We ran SCAN on ZnZr2NiIn in Cmmm (remark: doubtful: it includes the strain energy of another functional's geometry) and found that its formation energy is -0.53 eV/atom. We ran PET-OMAD-S (machine-learned potential) on CuZn₃ in P6₃/mmc and found that its formation energy is -0.10 eV/atom. In the lab, CuZn3 (phase not stated) shows a formation enthalpy of -30.1 kJ/mol (298 K). We ran PET-OMAD-S (machine-learned potential) on SrSnP in P4/nmm and found that its formation energy is -0.77 eV/atom. When BaSrTi2O6 in P4/mmm is calculated with MACE-MPA-0+D3(BJ) (machine-learned potential), the formation energy is -3.35 eV/atom. We ran r2SCAN meta-GGA on ordered Nb₀.₂₅Ta₀.₇₅O₂ in P2/m (remark: doubtful: it includes the strain energy of another functional's geometry) and found that its formation energy is -2.83 eV/atom. We ran PET-OMAD-S (machine-learned potential) on ordered Sc₀.₅In₀.₅N in R-3m and found that its formation energy is -0.94 eV/atom. We ran PBE+D2 on NbMoN2 in P-6m2 (remark: doubtful: it includes the strain energy of another functional's geometry) and found that its formation energy is -0.75 eV/atom. When Y₃TiCd₅Si₆ in P31m is calculated with PET-OMat-S (machine-learned potential), the formation energy is -0.26 eV/atom. We ran DFT (PBE) on Cd₃MnZn₂O₆ in Cm and found that its formation energy is -1.20 eV/atom. When ordered ZnS₀.₆Se₀.₄ in R3m is calculated with DFT-LDA (remark: doubtful: it includes the strain energy of another functional's geometry), the formation energy is -0.74 eV/atom. When Se₅S₄ in P1 is calculated with r2SCAN+rVV10 (remark: doubtful: it includes the strain energy of another functional's geometry), the formation energy is 0.02 eV/atom. We ran DFT-LDA on Pb6S3SeTe2 in P2/m (remark: doubtful: it includes the strain energy of another functional's geometry) and found that its formation energy is -0.52 eV/atom. We ran PET-OMat-S+D3(BJ) (machine-learned potential) on a 2D sheet of Sn₃S₂Se₄ in R3 (number of layers: 1) and found that its formation energy is -0.34 eV/atom. We ran r2SCAN meta-GGA on Cd4Zn2SeSTe4 in C2 and found that its formation energy is -0.62 eV/atom. We ran PBE+D3(BJ) on romarchite (SnO) and found that its formation energy is -1.34 eV/atom. In the lab, SnO (P4/nmm) shows a formation enthalpy of -70 kcal/mol. We ran PET-MAD-S 1.6 (machine-learned potential) on a sheet of Tl4HF3 and found that its formation energy is -1.30 eV/atom.